Simulation summary

We ran HSE12 on the (11-20) surface of HgSnS (P3m1) (3.9 Å film) (remark: doubtful: it includes the strain energy of another functional's geometry) and found that its surface energy is 0.13 J/m².

We ran r2SCAN+D3(BJ) on the (110) facet of ordered Sr0.2Ca0.8S (C2/m) (d_slab = 11.4 Å) and found that its surface energy is 1.32 J/m².